{"compound": "gas-phase dissociative electron attachment e⁻ + SiF3(NHtBu) → SiF2(NHtBu)⁻ + F", "method": "r2SCAN-D4//ωB97X-D3(BJ)", "remark": "not checked against measurements", "thermochemical onset at 0 K [eV]": 5.34}